Simulation summary

* amorphous In-Ga-Zn-O (In:Ga:Zn = 1:3:2), Ga atom (bonded to 4 O; 3.90 Å from the defect) at interstitial H (charge +1; as a hydroxyl; nearest metals Ga at 2.5 Å, Ga at 2.5 Å, Ga at 3.3 Å, Zn at 3.4 Å and Ga at 3.5 Å): r²SCAN (remark: such values missed their lab check; a learned potential made the glass; the sign means little, as η is near 1) quadrupole coupling C_Q of ⁷¹Ga 20.1 MHz, field-gradient asymmetry η 0.90
* amorphous In-Ga-Zn-O (In:Ga:Zn = 2:3:1), Ga atom (bonded to 4 O; to 5 O without the defect; 3.87 Å from the defect) at an O vacancy (charge 0; the missing O was bonded to 2 In and 2 Ga; nearest metals In at 1.9 Å, Ga at 1.9 Å, Ga at 2.4 Å, In at 2.4 Å and In at 3.6 Å): r²SCAN (remark: such values missed their lab check; a learned potential made the glass) quadrupole coupling C_Q of ⁷¹Ga 28.6 MHz, field-gradient asymmetry η 0.35
* amorphous InGaO_x (In/Ga = 1/2), Ga atom (bonded to 4 O; 3.13 Å from the defect) at an O vacancy (charge 0; the missing O was bonded to 3 Ga; nearest metals Ga at 1.6 Å, Ga at 1.7 Å, Ga at 2.3 Å, Ga at 2.9 Å and Ga at 3.1 Å): r²SCAN (remark: such values missed their lab check; a learned potential made the glass) quadrupole coupling C_Q of ⁷¹Ga 20.0 MHz, field-gradient asymmetry η 0.89
* amorphous GaZnO_x (Ga/Zn = 1/1), Ga atom (with a share of the trapped electrons; neighbours O at 1.89 and 1.96 Å; H at 1.64 Å; nearest metal Ga at 2.49 Å; 1.23 Å from the defect) at an O vacancy holding one H (charge -1; as H on metal; the missing O was bonded to 2 Ga and 1 Zn; nearest metals Ga at 1.2 Å, Ga at 1.8 Å, Zn at 2.1 Å, Ga at 3.4 Å and Ga at 3.7 Å): HSE06 on r2SCAN geometries (remark: such values missed their lab check; a learned potential made the glass; metals trap two of the electrons) quadrupole coupling C_Q of ⁷¹Ga 19.6 MHz, field-gradient asymmetry η 0.75
* amorphous In-Ga-Zn-O (In:Ga:Zn = 1:2:1), Ga atom (bonded to 4 O at 1.83 to 1.84 Å), defect-free, quenched sample 6: r²SCAN (remark: such values missed their lab check; a learned potential made the glass) quadrupole coupling C_Q of ⁷¹Ga 16.3 MHz, field-gradient asymmetry η 0.61
* amorphous InGaO_x (In/Ga = 1/5), Ga atom (bonded to 5 O; 3.67 Å from the defect) at an O vacancy holding two H (charge +2; as one H on metal and a hydroxyl; the missing O was bonded to 3 Ga; nearest metals Ga at 1.9 Å, Ga at 2.2 Å, Ga at 2.3 Å, In at 3.5 Å and Ga at 3.7 Å): LAK on r2SCAN geometries (remark: such values missed their lab check; a learned potential made the glass) quadrupole coupling C_Q of ⁷¹Ga 21.5 MHz
* amorphous form of Ga2O3, Ga atom (bonded to 4 O; 3.20 Å from the defect) at interstitial H (charge -1; as a hydroxyl; nearest metals Ga at 2.5 Å, Ga at 2.5 Å, Ga at 2.7 Å, Ga at 3.2 Å and Ga at 3.2 Å): LAK on r2SCAN geometries (remark: such values missed their lab check; a learned potential made the glass; metals trap two of the electrons) quadrupole coupling C_Q of ⁷¹Ga -16.3 MHz
* amorphous In-Ga-Zn-O (In:Ga:Zn = 3:2:1), Ga atom (bonded to 4 O; 3.36 Å from the defect) at interstitial H (charge -1; as H on metal; nearest metals Ga at 1.5 Å, In at 2.3 Å, Ga at 3.4 Å, Ga at 3.7 Å and Zn at 3.8 Å): HSE06 on r2SCAN geometries (remark: such values missed their lab check; a learned potential made the glass; usually not the lowest form at this charge; includes a lasting rearrangement of the glass; the sign means little, as η is near 1) quadrupole coupling C_Q of ⁷¹Ga 23.3 MHz